We ran PBEsol on HSE06 geometries on a Si dangling bond (backed by three Si, a model of the Pb1 centre) with added SH (charge 0; 0.4 Å into the Si from the interface; nearest its centre are S at 0.8 Å, H at 1.2 Å and Si at 1.5 Å) in a stack of Si₄O₅N₂ on (001) silicon (remark: atoms' shifts narrowly missed their lab check; one small model of the interface) and found that its defect-induced initial-state ΔEB(Si 2p) for one atom at a distance of 1.5 Å from the defect center is 0.39 eV, its defect-induced initial-state ΔEB(Si 2p) for one atom at a distance of 2.5 Å from the defect center is -0.07 eV, its defect-induced initial-state ΔEB(O 1s) for one atom at a distance of 2.6 Å from the defect center is 0.00 eV, its defect-induced initial-state ΔEB(Si 2p) for one atom at a distance of 3.0 Å from the defect center is 0.01 eV, its defect-induced initial-state ΔEB(O 1s) for one atom at a distance of 3.1 Å from the defect center is -0.03 eV and its defect-induced initial-state ΔEB(Si 2p) for one atom at a distance of 3.2 Å from the defect center is 0.03 eV. When an N vacancy (charge +1; 1.6 Å into the amorphous Si3N4 from the interface; nearest its centre are Si at 1.4 Å, Si at 1.5 Å and N at 2.4 Å) in a stack of Si3N4 on Si(001) is calculated with PBEsol on HSE06 geometries (remark: atoms' shifts narrowly missed their lab check; one small model of the interface), the defect-induced initial-state ΔEB(Si 2p) for one atom at a distance of 1.4 Å from the defect center is 0.28 eV, the defect-induced initial-state ΔEB(Si 2p) for one atom at a distance of 1.5 Å from the defect center is 0.45 eV, the change in N 1s binding energy on introducing the defect (initial-state model, single atom, lower in value of 2 kinds of site 2.4 Å from the defect centre) is -0.08 eV, the initial-state ΔBE(N 1s) due to the defect (single atom, higher ΔBE of 2 site types 2.4 Å from defect center) is 0.58 eV, the defect-induced initial-state ΔEB(N 1s) for one atom at a distance of 2.5 Å from the defect center is 0.50 eV and the defect-induced initial-state ΔEB(Si 2p) for one atom at a distance of 2.7 Å from the defect center is 0.55 eV. We ran PBEsol on HSE06 geometries on a Si dangling bond (backed by three Si, a model of the Pb1 centre) with added O (charge +1; 0.8 Å into the Si from the interface; nearest its centre are O at 0.8 Å, Si at 0.8 Å and Si at 2.3 Å) in a stack of SiO2 on Si(001) (remark: atoms' shifts narrowly missed their lab check; one small model of the interface; the defect has rebonded away from its first site) and found that its defect-induced initial-state ΔEB(Si 2p) for one atom at a distance of 3.6 Å from the defect center is 0.70 eV, its defect-induced O 1s core-level binding energy shift (initial-state approximation, single atom at 3.6 Å from the defect centre, 3rd highest in value of 3 groups there) is 0.36 eV, its defect-induced initial-state O 1s binding-energy shift for one atom 3.6 Å from the defect center (2nd highest value among 3 site types at that distance) is 0.49 eV, its defect-induced initial-state O 1s binding-energy shift for one atom 3.6 Å from the defect center (highest value among 3 site types at that distance) is 0.68 eV, its defect-induced initial-state ΔEB(O 1s) for one atom at a distance of 3.7 Å from the defect center is 0.58 eV and its defect-induced initial-state ΔEB(O 1s) for one atom at a distance of 3.9 Å from the defect center is 0.64 eV.